Compound, Symmetry, System, Functional, Remark, Mean change in bond length on relaxing from the ideal cut [%], Largest distance between nuclei across the wire [Å]
Mo-Al compound Mo3Al, Pm-3n, "free-standing [110] NW (diameter 0.44 nm), 7 atoms per repeat, as Al2Mo5", r2SCAN, "magnetic here, unlike the bulk, perhaps spuriously", -4.5, 3.7
Ni-Al compound Ni2Al3, P-3m1, "free-standing [2-1-10] NW (diameter 0.66 nm), 10 atoms per repeat, as Al6Ni4", r2SCAN, -, -2.1, 5.6
molybdenum nitride Mo2N, I41/amd, "free-standing [100] NW (diameter 0.93 nm), 24 atoms per repeat, as Mo16N8", r2SCAN, -, 0.4, 8.6
Os-Al compound Os2Al3, I4/mmm, "free-standing [110] NW (diameter 0.63 nm), 10 atoms per repeat, as Al6Os4", r2SCAN, "magnetic here, unlike the bulk, perhaps spuriously", 0.2, 5.6
zirconium nitride ZrN, Fm-3m, "free-standing [110] NW (diameter 1.07 nm), 24 atoms per repeat, as Zr12N12", r2SCAN, "magnetic here, unlike the bulk, perhaps spuriously", -2.0, 9.7
Al3Hf, I4/mmm, "free-standing 0.56 nm diameter [110] nanowire, D022 structure, 8 atoms per repeat, as Al6Hf2", r2SCAN, "partly reconstructed from the ideal cut; magnetic here, unlike the bulk, perhaps spuriously", -1.4, 3.8
Cu2Al3, P-3m1, "free-standing 1.09 nm diameter [0001] nanowire, 32 atoms per repeat, as Al19Cu13", r2SCAN, -, -0.8, 9.3
Ru-Al compound Ru2Al3, I4/mmm, "free-standing [100] NW (diameter 0.47 nm), 4 atoms per repeat, as Al2Ru2", r2SCAN, "magnetic here, unlike the bulk, perhaps spuriously", -3.6, 2.9